We ran PBE on orthorhombic NbTaP2 in Imm2, No. 44 (biaxial ε_∥ = +1.6%, (001) plane) and found that its maximum distance from P to its first-shell neighbors is 2.569 angstrom and its relative change in the (001) interplanar spacing is -1.511 %.